- a single Mo adatom at a close-packed step, with Ni in every second site of its edge, of Mo(110): RPBE (remark: the same calculation in r2SCAN+rVV10 missed its lab check on barriers; the adatom is metastable, as it's lower once it enters or rearranges the surface; the added element's arrangement is assumed) exchange barrier for interlayer transport down the step, measured from the upper-edge site 0.364 eV, Schwoebel barrier for exchange at the step edge (descent saddle less terrace saddle) 0.234 eV